First-principles data

Formula	System	Method	Remark	Infrared intensity (per cell, field normal to the surface) [km/mol]
α-cristobalite SiO2(101) surface with 4.9 single silanol groups per nm²	band of the torsion of OH bonded to Si (mixed with the antisymmetric Ru-C stretch of C bonded to O and Ru; one mode per cell) at the reacting site after the step Ru(chd)(CO)3 → Ru(chd)(CO)2* + CO (chd = 1,3-cyclohexadiene), A_cell = 1.6 nm²	r²SCAN+rVV10	not checked against measurements; the product may have lower forms	0.9
β-Si3N4(0001) surface terminated with 6.0 NH2 and 6.0 NH per nm²	band of the skeletal bend at CH bonded to two C (the 2nd highest in wavenumber of 3 such; one mode per cell) at the reacting site after the step N-H* + SiPh(OMe)3 → N-SiPh(OMe)2* + MeOH, A_cell = 1.5 nm²	DFT (PBEsol)	not checked against measurements; the product may have lower forms	0.0